First-principles data

| Compound | Symmetry | Case | observed | Theory | Remark | Result |
|---|---|---|---|---|---|---|
| otherwise H-passivated Si(001)-(2 × 1) surface | - | reaction Si3H8(g) → Si3H7* + H* (dissociative adsorption) at the two atoms of one dimer (bare Si and bare Si), 2.36 nm² cell | - | r²SCAN+rVV10 | - | surface-normal dipole of the simulation cell at the TS minus that of the surface before reaction (positive outwards) 0.14 e Å; Hirshfeld charge Q_Hirsh (reacting H, TS) -0.05 e; change in the cell's outward dipole (with the products adsorbed, from the surface before the step) 0.09 e Å |
| monoclinic HfO2 | P21/c | interstitial N | - | HSE06 hybrid DFT | a lower state may be missing; the host's gap may be too narrow; this method missed its lab check | (3+/2+) defect level above the top of the valence band 0.96 eV; (3+/2+) defect level below the bottom of the conduction band 4.73 eV; (2+/+) defect level above the top of the valence band 2.01 eV; (2+/+) defect level below the bottom of the conduction band 3.67 eV |
| CH₃F adsorbed on a bare TiN(100) slab | - | coverage 0.86 per nm², intact | - | r²SCAN+rVV10 | this method missed its lab check; the program warned about an electronic state | adsorption energy (negative if bound) -0.50 eV |
| Al at the Σ7 (321)[-111] symmetric tilt grain boundary in fcc Cu | - | substituting for Cu, 1.05 solute atoms per nm² | - | r2SCAN meta-GGA | - | d_min(Al-Cu) 2.49 Å; net atomic charge of the Al solute from Bader analysis 1.52 e; segregation-induced normal expansion of the grain boundary, relative to the undecorated boundary 0.01 Å |
| amorphous mixed oxide of indium, gallium and zinc in the atomic proportions 10:1:1 | - | In atom (bonded to 5 O; 2.60 Å from the defect) at interstitial H (charge -1; as a hydroxyl; nearest metals Zn at 2.3 Å, Ga at 2.4 Å, In at 2.6 Å, In at 2.6 Å and In at 2.9 Å) | - | r2SCAN meta-GGA | not checked against measurements; a learned potential made the glass; it may ionize in a larger cell; metals trap two of the electrons, and in HSE06 such forms are almost never as stable as charge +1; includes a lasting rearrangement of the glass; without the cell's charged background, about 0.2 eV higher per unit of positive charge; with the core hole its sign may differ | In 1s binding energy shift in the initial-state approximation, relative to the In mean in the pristine film 0.01 eV; In 1s binding energy shift in the initial-state approximation, relative to the same atom without the defect 0.04 eV |
| ferroelectric Pca2_1 Hf₀.₅Zr₀.₅O₂(111) film sandwiched between Ru(0001) electrodes under short-circuit conditions | - | 6 cation planes thick, ordered alloy, hcp Ru strained to fit the film, abrupt single-domain model, polarization counted from cubic fluorite, polarized from bottom to top, with one O vacancy just above cation plane 1 from the bottom (by its place in the cubic fluorite), on a site that is threefold in the bulk, one per 45 Å², neutral cell | - | PBEsol with a finer k-mesh on r²SCAN+rVV10 geometries | not checked against measurements | uncorrected energy cost of creating a vacancy, taking O₂ at 0 K as the reference state 5.02 eV |
| NiAl | Pm3̄m, No. 221 | Al vacancy at the antiphase boundary on (110), with a shift of 1/2[1-11], after sliding sideways from the ideal structure | - | r2SCAN meta-GGA | - | defect relaxation volume away from the fault, in the bulk-like region -5.4 Å^3 |
| rutile GeO₂ | - | niobium atom occupying a germanium lattice site, charge +1, atom: Ge with 6 O at 1.85 to 1.91 Å, 2.9 Å from the defect | - | r²SCAN ΔSCF | such values missed their lab check | Ge 2p core-level shift relative to the perfect crystal 0.39 eV; initial-state Ge 2p binding-energy shift with respect to the pristine crystal 0.43 eV; final-state relaxation contribution to the Ge 2p BE shift from the perfect-lattice value -0.04 eV |
| 3C-SiC | F-43m | Mo on Si's site, neutral, 2 unpaired electrons | - | HSE06 (partly with r²SCAN force constants) + T-matrix and Boltzmann transport | the same calculation in r2SCAN missed its lab check; leaves out scattering by the defect's spin or reorientation; may not be converged in the phonon mesh; rough, as it's largely extrapolated to long waves; from a small supercell, whose images affect the defect strongly | 300 K lattice thermal conductivity at a defect density of 1E21 cm-3 79.2 W/m·K |
| SiCl₃N(C(CH₃)(NCH₃))(CH₃)* → Me-amd* + SiCl₃* on the Si-terminated CoSi₂(111) surface | - | Me-amd: N,N'-dimethylacetamidinate | - | optB88-vdW//rev-vdW-DF2 | the same calculation in rev-vdW-DF2 missed its lab check; a lower, chelated state may have been missed; only an estimate, as no saddle converged | forward activation barrier from the adsorbed reactant 0.82 eV |
| W monomer on Mo(110) with a quarter of the first-layer atoms replaced by Sn | - | - | - | RPBE | the same calculation in r2SCAN+rVV10 missed its lab check on metal adatoms; the added element's arrangement is assumed | adsorption energy referenced to the isolated gas-phase atom (negative if bound) -5.270 eV |
| electron-induced breakup of a free Sn(SiH₃) molecule into atomic tin, the SiH₃⁺ cation and 2 outgoing electrons | - | - | - | ωB97M-V//ωB97X-D3(BJ) | not checked against measurements; an atom's spin-orbit lowering may be too small | thermochemical threshold Eth(0 K) 10.16 eV |
| monoclinic ZrO₂ | P2₁/c, No. 14 | zirconium self-interstitial, charge +1, spin 1/2, about C1 symmetry, nucleus: Zr with 7 O at 2.06 to 2.33 Å and 1 Zr at 2.57 Å, 2.57 Å from the atom with the most spin | - | PBEsol on HSE06 geometries | - | Voronoi atomic spin population ρ 0.057 electrons |
| amorphous SiO2 with 4.1 OH per nm² | - | reaction [C5H9O2]* + HfCl4 → Cl* + [C5H9O2]HfCl3 at a full inhibitor layer of pivalic acid (bound by tBuCOOH + OH* → C5H9O2* + H2O; 2.8 per nm²), 1.45 nm² cell, gas at 10 Pa | - | transition-state theory on r²SCAN+rVV10 | not checked against measurements; a higher saddle may lie on the way; one patch of a glass that a learned potential made; the slab has a lower form; with estimated vibrations | log10 of the net rate per site in s⁻¹ at 150 °C, for this reaction in the absence of competing ones -2.7; log10 of the net rate per site in s⁻¹ at 250 °C, for this reaction in the absence of competing ones -2.3; log10 of the net rate per site in s⁻¹ at 350 °C, for this reaction in the absence of competing ones -2.0 |
| the product complex of the gas-phase ligand exchange NbF5 + AlI3 → NbF4I + AlFI2 | - | singlet | - | PW6B95-D3(BJ)//ωB97X-D3(BJ) | not checked against measurements | H − H(separated reactants) at 298 K -124.2 kJ/mol |
| diamond-cubic Ge | Fd3̄m, No. 227 | substitutional cobalt, net spin 0 μB at charge +1 and 1 μB at charge 0 | Ge (Fd-3m): defect level above the valence band 0.09 eV (for Co, donor, D+), defect level below the conduction band 0.57 eV (for Co, donor) | HISS | may be a broken-symmetry spin state; one charge would lose its carrier to a band; this level is far from its measurements; this method missed its lab check | (+/0) defect level above the top of the valence band -0.14 eV; (+/0) defect level below the bottom of the conduction band 1.20 eV |